Simulation summary

adsorbate-free GaN(10-10), etch step CH2F2(g) → CH2F (on 1 N) + F (on 1 Ga) (CH2F2 breaking its C-F bond), 0.99 nm² supercell
functional: RPBE//r2SCAN+rVV10
remark: not checked against measurements
activation energy from the adsorbed state: 1.23 eV
saddle-point energy relative to the separated-reactant asymptote: 1.27 eV
energy barrier for the reverse reaction: 3.06 eV
overall energy barrier (largest rise from any state to a later one): 1.27 eV

ZnO, V_O-C_O pair, lowest-energy structure on the migration pathway
functional: PBEsol
remark: a rival form or path lies close; not checked against measurements
lowest eigenvalue of the elastic dipole tensor in charge state 0 (positive for lattice expansion): -3.3 eV
P2 (q = 0), elastic dipole tensor eigenvalue with P1 ≤ P2 ≤ P3 (positive for expansion): 7.3 eV
P1 in the 0 charge state (elastic dipole principal values ordered P1 ≥ P2 ≥ P3, positive for dilatation of the crystal): 8.9 eV

lone Ag atom on unsupported monolayer 1H-MoS₂ with one S vacancy on the upper face, under 4% in-plane biaxial tension
functional: rev-vdW-DF2 on r2SCAN+rVV10 geometries
remark: the same calculation in r2SCAN+rVV10 missed its lab check
depth of the deepest binding site below the free-atom energy (positive if bound): 2.65 eV
energy of the transition state for crossing the sheet, with the free atom as zero: 1.45 eV
most favourable site energy, adatom on the perfect sheet taken as zero: -1.92 eV
relative energy of the pass-through transition state (zero: adatom on pristine sheet): 2.18 eV

reaction of the HF₂⁻ anion with Si(SiH₃)₂(OH)–GeH₃ (model compound for SiGe) that cleaves the Si–Ge linkage in water, plus 3 explicit H2O, etchant conc. 1 M, proceeding associatively
functional: ωB97M-V/SMD//B3LYP-D4
remark: this method missed its lab check; rough, as its top isn't a saddle; ωB97M-V's barriers for Ge and SiGe are far above those from measured etch rates
gas-phase electronic contribution to ΔG‡ at 25 °C: -8.8 kJ/mol
continuum solvation contribution to the Gibbs energy of activation at 25 °C: 15.4 kJ/mol
ZPE contribution to ΔG‡ at 25 °C: 0.4 kJ/mol
thermal enthalpy contribution to ΔG‡ at 25 °C: 1.8 kJ/mol
entropic contribution (−TΔS‡) to the Gibbs free energy of activation at 25 °C: 48.4 kJ/mol

conversion of surface-bound cyclo[C(CC)CCC(CH₂)CHCH] to cyclo[C(CC)CCC(CH)CHCH] by O adatoms, with OH* as co-product, on Ru(10-15)
functional: RPBE//rev-vdW-DF2
remark: not checked against measurements
reaction energy for separately adsorbed reactants and products: 0.75 eV

gaseous AlH2(NCO), name: dihydrido(isocyanato)aluminium
functional: B2GP-PLYP-D3(BJ)//ωB97X-D3(BJ)
remark: not checked against measurements
vertical ionization energy: 10.95 eV
AIE: 10.68 eV
vertical electron affinity (VEA): 0.16 eV
adiabatic electron affinity: 0.64 eV
vertical detachment energy of the anion: 1.53 eV

free film of α-PbO2-type (Pbcn) TiO2, bare, from bulk and surface energies alone
functional: r2SCAN on r2SCAN+rVV10 geometries
remark: the same calculation in r2SCAN+rVV10 missed its lab check; probably wrong, as the bulk phases come out in the wrong order
thickness above which it is more stable than the rutile (P42/mnm) phase (at that phase's density): 11 nm

isolated system of one neutral niobium atom and one neutral gold atom, energetically most favorable electronic state identified
functional: scalar-relativistic r2SCAN
E_HOMO at R = 0.8 Å: -3.00 eV
E_HOMO at R = 0.9 Å: -2.99 eV
E_HOMO at R = 1 Å: -3.34 eV
E_HOMO at R = 1.1 Å: -3.78 eV
E_HOMO at R = 1.2 Å: -3.93 eV
E_HOMO at R = 1.3 Å: -3.75 eV

O-vacancy defect near the interface of an amorphous HfO₂ film on amorphous Al₂O₃, site in the amorphous Al₂O₃ film, 4.2 Å off interface 2, CN = 3 (Al), electron chemical potential at the a-HfO₂ VBM, with respect to O₂ molecules
functional: r2SCAN
remark: one site in one model; a nearby site is lower; a lower state of another sort isn't counted; a lower structure may be missing; not checked against measurements
defect formation energy in charge state +2: 0.82 eV

amorphous SiO₂ with 4.1 × 10¹⁴ Si-CH₃ groups/cm², etch step (*O)3Si(CH3) + HF(g) + NH3(g) → (*O)3SiF + CH4(g) + NH3(g) (HF replacing CH3, with NH3 as the proton's relay), surface Si with pre-reaction bonds to O of 1.62, 1.64 and 1.67 Å and to C of 1.85 Å, of which the 1.85 Å one breaks, lateral cell area 1.45 nm²
functional: HSE06-D3(BJ)//r2SCAN+rVV10 with a ωB97M-V cluster correction
remark: not checked against measurements; may include the release of crowding strain; one patch of a glass that a learned potential made; one site of one small amorphous model
energy of the separated products relative to the separated reactants: -1.61 eV
E(adsorbed products) − E(separated reactants): -2.07 eV
energy required to desorb both gaseous products: 0.46 eV

Mg-substituted wurtzite ZnO (16.7% cation-site substitution), fully relaxed, single Zn₄₀Mg₈O₄₈ SQS, single domain
functional: r2SCAN
remark: not checked against measurements
piezoelectric tensor element e33: 1.32 C/m²
piezoelectric tensor element e31: -0.63 C/m²
piezoelectric tensor element e15: -0.48 C/m²
e31,f: -1.32 C/m²

amorphous InGaZnO₄ with one O atom replaced by N, at the oxygen site bound to gallium at 1.85 and 1.86 Å and to zinc at 2.11 Å before defect formation
functional: DD-PBE0
remark: a learned potential made the glass; not checked against measurements, and a related check on crystals missed; one site in one model
V_O filling energy per ½N₂ (charge 0 vacant, -1 occupied, εF at the CBM, negative if energy is released): -0.14 eV
V_O filling energy per ½N₂ (charge +2 vacant, -1 occupied, εF at the CBM, negative if energy is released): -1.08 eV

subsurface interstitial O under the Al-terminated θ-CuAl2(001) surface, 1.4 O atoms/nm², most stable site 2.15 to 5 Å deep
functional: r2SCAN+rVV10 on rescaled rev-vdW-DF2 geometries
remark: the same calculation in rev-vdW-DF2 missed its lab check on pure metals
E_abs(O) relative to gas-phase H₂O minus H₂ (negative = energetically favorable): -1.44 eV
relative energy vs. surface O: 0.83 eV

the gas-phase dissociation Si2Br6 → SiBr3 + SiBr3, parent molecule: hexabromodisilane
functional: B2GP-PLYP-D3(BJ)//ωB97X-D3(BJ)
remark: not checked against measurements
bond dissociation energy (BDE) at 0 K: 3.16 eV

Si(111), with one H on each top Si atom, etch step H2O2(g) → H2O (near the surface, with no covalent bond to it) + O (on its neighbour Si and the site's own Si), with the surface's Si-Si (the named bond) parted (the first reaction of H2O2 near the Si-Si back bond of (*Si)2SiF2; once the site has reacted with 1 HF), 1.15 nm² cell
functional: HSE06-D3(BJ)//r2SCAN+rVV10 with a ωB97M-V cluster correction
remark: not checked against measurements
adsorption energy of the unreacted molecule (negative = exothermic): -0.30 eV
reaction energy ΔEr from the isolated reactants to the product: -5.46 eV

hexagonal La₂O₃ (P-3m1), V_O-N_O pair, lowest-energy configuration for each charge state
functional: HSE06
remark: not checked against measurements
trap level Et − Ev (0/-1): 4.32 eV
rate of change with pressure of ET − EV for the (0/-1) level: 25 meV/GPa
pressure dependence of the (0/-1) level depth below EC, d(EC − ET)/dP: -20 meV/GPa

unsupported 8-cation-layer (011) slab cleaved from ferroelectric o-HfO₂ (Pca21), polarization along c, per 37 Å² cell: 3 H₂O on each side, 1 H⁺ removed from the positive side and added to the negative side
functional: r2SCAN+rVV10
remark: not checked against measurements
average cation Bader charge in cation layer 1 (counted from the positive polar surface): 2.66 e
average cation Bader charge in cation layer 2 (counted from the positive polar surface): 2.67 e
average cation Bader charge in cation layer 3 (counted from the positive polar surface): 2.66 e
average cation Bader charge in cation layer 4 (counted from the positive polar surface): 2.66 e
average cation Bader charge in cation layer 5 (counted from the positive polar surface): 2.66 e
average cation Bader charge in cation layer 6 (counted from the positive polar surface): 2.66 e

amorphous 2:1:3 indium-gallium-zinc oxide, Ga atom (bonded to 4 O at 1.83 to 1.87 Å), defect-free, melt-quenched sample 2
functional: HSE06 on r2SCAN geometries
remark: such values missed their lab check; a learned potential made the glass
nuclear quadrupole coupling constant C_Q of ⁷¹Ga: -8.8 MHz

CH₃C(CH₂)NCHC adsorption on Ni-terminated δ-Ni₂Si(100), axes ordered b < a < c
functional: rev-vdW-DF2
remark: the surface itself rearranges
net atoms-in-molecules (AIM) charge of the adsorbate: -1.51 e
ΔWF on adsorption, 1.05 nm² per adsorbate: -0.84 eV
wavenumber of the stiffest harmonic adsorbate mode: 3120 cm^-1

4H-SiC, Co_Si center, 4H, hexagonal silicon site, +1 charge state, defect density 1e20 cm⁻³, electron-phonon scattering neglected, isotropic average
functional: PBEsol (partly with r2SCAN force constants) + T-matrix and Boltzmann transport
remark: the same calculation in r2SCAN missed its lab check on dopants that give free carriers; the defect's scattering is probably a little low; from a small supercell, whose images affect the defect strongly
phonon thermal conductivity kph at 300 K for a Casimir length of 20 nm: 24.4 W/(m·K)
phonon thermal conductivity kph at 300 K for a Casimir length of 100 nm: 52.7 W/(m·K)
phonon thermal conductivity kph at 300 K for a Casimir length of 1000 nm: 105 W/(m·K)

beta-Ga₂O₃, N_O-N_O pair, charge +1, spin 1/2, on the O site with 3 Ga at a mean 1.87 Å and the O site with 3 Ga at a mean 1.87 Å, about C2h symmetry, nucleus: N with 1 N at 1.37 Å and 3 Ga at 1.97 to 2.30 Å, part of the defect and with the most spin, mean of 2 alike
functional: HSE06
remark: this charge is never the stable one
smallest-magnitude principal value of the ¹⁴N hyperfine tensor: -3.48 MHz
principal component of A(¹⁴N) with the second-largest magnitude: -4.48 MHz
principal ¹⁴N hyperfine coupling constant of largest magnitude: 56.5 MHz
core-polarization contribution to the ¹⁴N isotropic hyperfine coupling constant: -19.7 MHz

a-Ga-Zn-O (cation ratio Ga:Zn = 1:2), Zn atom (bonded to 4 O at 1.94 to 2.00 Å), defect-free, melt-quenched sample 2
functional: r2SCAN
remark: such values missed their lab check; a learned potential made the glass
⁶⁷Zn C_Q: 13.1 MHz
ηQ: 0.64

Ta₂Si (I4/mcm), site-exchange disorder, S_LRO = 0.74, versus 1 for the ordered crystal and 0 for random site occupancy
functional: PBEsol
mass density: 13.4 g cm⁻³
relative volume difference from the pristine crystal with the same number of sites (uncertain by 0.5 percentage points or more): 2.2 %

adsorbate-free Cu(111), surface Cu atom (bonded to 9 Cu, and to Cl of the adsorbate; level with the adsorbate-free surface's top heavy atom; one of 4 alike) beside intact adsorbed MoCl5, coverage 1.14 × 10¹⁴ cm⁻²
functional: RPBE ΔSCF on r2SCAN+rVV10 geometries
remark: its lab check passed, but had no case like this; may include a change of magnetic state
Cu 2p3/2 XPS peak position on a Fermi-referenced binding-energy scale calibrated with one measured line: 932.59 eV
Cu 2p3/2 binding energy shift relative to the substrate peak: -0.22 eV

zinc-blende Si₀.₅Ge₀.₅, Hᵢ center, ordered alloy, lowest-energy configuration along the migration path
functional: r2SCAN
remark: not checked against measurements
relaxation volume for q = +1, EF at the VBM: 10.9 Å3
relaxation volume (charge state +1, electron reservoir at the CBM): 8.1 Å3

FeI₂⁻ formation through loss of neutral CO in DEA to gaseous FeI₂(CO)
functional: PBE0-D3(BJ)//ωB97X-D3(BJ)
remark: not checked against measurements
thermochemical reaction threshold ΔE(0 K): -1.58 eV

amorphous In-Ga-Zn oxide (In:Ga:Zn = 2:1:1), In atom (neighbours O at 2.06, 2.16, 2.17 and 2.21 Å; H at 1.78 Å; nearest metal Zn at 3.09 Å; 1.78 Å from the defect) at interstitial H (charge -1; as H on metal; nearest metals In at 1.8 Å, In at 2.3 Å, Zn at 2.4 Å, Zn at 3.0 Å and Zn at 3.1 Å)
functional: r2SCAN ΔSCF
remark: not checked against measurements; a learned potential made the glass; usually not the lowest form at this charge; without the cell's charged background, about 0.2 eV higher per unit of positive charge
In 3d BE shift vs. mean In BE of the defect-free film: -0.07 eV

SnCl₂⁻ formation through loss of neutral NH₃ in DEA to gaseous SnCl₂(NH₃)
functional: r2SCAN-D4//ωB97X-D3(BJ)
remark: not checked against measurements
thermochemical reaction threshold ΔE(0 K): -0.72 eV

gas-phase reaction Zr(CH3O)(MeCp)2(CH3) → Zr(CH3O)(MeCp)2 + CH3
functional: rev-vdW-DF2//PBE0-D3(BJ)
remark: not checked against measurements
ΔHr(T = 298 K): 246.9 kJ/mol

Al(N(CH₃)₂)2F* → Al(N(CH₃)₂)2* + F* on the Al-terminated Al₃Ti(110) surface
functional: r2SCAN+rVV10//rev-vdW-DF2
remark: this method puts whole depositions too far uphill
reaction energy for separately adsorbed reactants and products: 0.54 eV

gaseous WO2Cl2, name: dichlorodioxotungsten
functional: ωB97M-V//ωB97X-D3(BJ)
remark: not checked against measurements
vertical ionization energy: 11.79 eV
AIE: 11.48 eV
vertical electron affinity (VEA): 1.69 eV
adiabatic electron affinity: 2.31 eV
vertical detachment energy of the anion: 3.02 eV

amorphous Si₃N₄ with 4.3 × 10¹⁴ F/cm² and 4.3 × 10¹⁴ NH/cm², etch step (*N)2SiF2 + CF4(g) → (*N)SiF3 + *N(CF3) (CF4 breaking the Si-N back bond; once the site has reacted with 1 HF), Si site, starting coordination 2 F (1.58, 1.58 Å) + 2 N (1.72, 1.74 Å), rupture of the 1.72 Å bond, lateral cell area 1.16 nm²
functional: HSE06-D3(BJ)//r2SCAN+rVV10
remark: r2SCAN+rVV10 missed its lab check on barriers; its edge-sharing tetrahedra may be unusually reactive; one patch of a glass that a learned potential made; one site of one small amorphous model; the surface is metastable, as it has a lower form
activation energy from the adsorbed state: 4.00 eV
saddle-point energy relative to the separated-reactant asymptote: 3.75 eV
energy barrier for the reverse reaction: 4.44 eV
overall energy barrier (largest rise from any state to a later one): 4.00 eV